(111)-oriented CrH6Sc2 surface (Fm-3m), film thickness 15.0 Å
functional: DFT-HSE06
calculated band gap: 1.57 eV

(110)-oriented Ga2LaY surface (P4/mmm), film thickness 15.3 Å
functional: r2SCAN+SOC
work function: 3.21 eV

Ca2GaSrZn8 (R-3m)
functional: DFT-r2SCAN
density of states within about 0.4 eV of the Fermi level: 0.382 states/eV per atom
highest zone-centre vibration of the computed cell: 208.3 cm⁻¹
energy of mixing from SrCa2Zn9 and SrCa2Ga9 in the R-3m structure: -16.80 meV/atom

Al3Sc6InGa2N12 (P-1)
functional: DFT-PBEsol
energy of formation: -1.33 eV per atom

Ir4Sb3SnSr2 (C222), Ge atom occupying a Sb lattice site (5-fold site), sublattice concentration 1/9
functional: DFT-PBEsol
density of states within about 0.4 eV of the Fermi level: 0.535 states/eV per atom

elpasolite-type F6FeK2Li, neutral Li antisite on the Fe site, 40-atom supercell
functional: TASK
calculated widest gap near the Fermi level: 2.631 eV
calculated gap between filled and empty levels: 0.000 eV

SSe7Sn2Ti2 (P1), neutral Se monovacancy (site 2 of 5), 36-atom supercell
functional: rVV10
mean outward shift of the defect site's first shell of neighbours: 0.363 Å
largest shift of a host atom: 0.444 Å

Ba3Cr2S6 (R-3c)
functional: PBEsol+DMFT
remark: not the ground state
largest lasting moment of a d shell in the paramagnet: 3.207 μB
largest instantaneous moment of a d shell: 3.406 μB

AlAs6Ga3In2 (Pmm2)
functional: DFT-HSE06
calculated widest gap near the Fermi level: 0.967 eV
calculated gap between filled and empty levels: 0.967 eV

Hf4GePN2 (P-6m2), (11-20) surface, 6.6 Å film
functional: r2SCAN+SOC
remark: doubtful: it includes the strain energy of another functional's geometry
surface energy: 1.86 J/m²

BiBr6KNa2 (R3), neutral native K interstitial, 30-atom cell, μi = μi(pure element)
functional: r2SCAN+D3(BJ)-ATM
defect formation energy: -1.00 eV

BMg2Ni3 (R-3m), Au atom occupying a Ni lattice site, sublattice concentration 1/12
functional: rev-vdW-DF2
density of states within about 0.4 eV of the Fermi level: 0.446 states/eV per atom

(100)-oriented AsBaCu surface (I41md), film thickness 4.4 Å
functional: DFT-PBEsol
calculated band gap: 0.30 eV

Mo3Si4 (I4/mmm)
functional: DFT (LDA)
density of states within about 0.4 eV of the Fermi level: 0.263 states/eV per atom

CoPdV2 (P4/mmm)
functional: r2SCAN+rVV10
energy of formation: -0.13 eV per atom

SeTeZr, neutral Te antisite on the Se site in a sheet, 48-atom cell, μi = μi(pure element)
functional: DFT-r2SCAN
defect formation energy: 0.80 eV